First-principles data

isolated Bi atom on substrate-free 1T-SnS2 single layer with a cross-layer S vacancy pair on nearest-neighbour top and bottom sites, at the transition state for passing through by r2SCAN+rVV10 -> distance from the sheet's mid-plane 0.38 Å, Bader charge on the Bi atom 0.42 e, shortest Bi-Sn distance 2.87 Å, E_def of the sheet 2.74 eV